Calculated properties

AlGa5Se6, neutral Ga vacancy (site 3 of 3) in a sheet, 36-atom cell by HSE06@PBE => electron affinity 5.76 eV
As2Se3, 2D sheet by WC => electron affinity 3.78 eV
Hg2SeTe [P3m1], (11-20) surface, 8.8 Å film by RPBE+D3(BJ) => electron affinity 3.95 eV
InSe, sheet by DFT (PBE) => electron affinity 3.79 eV